compound  symmetry  case  method  result
orthorhombic TaNbP$_{2}$ (tantalum niobium phosphide)  Pmm2  -1% [010] uniaxial strain  PBEsol  volume 15.4 Å³ per atom
TaMoCN  R3m  -  PBEsol  volume 10.6 Å³ per atom
ZrTiSi4  F222  -  PBEsol  lattice constant a 4.922 Å; lattice constant b 8.419 Å; lattice constant c 8.726 Å; density 4.618 g/cm³; mean distance to the nearest neighbour 2.586 Å; shortest distance from Ti to its first shell of neighbours 2.614 Å
ZrTi2NiSi4  Pm  -  PET-OMat-S (machine-learned potential)  formation energy -0.54 eV per atom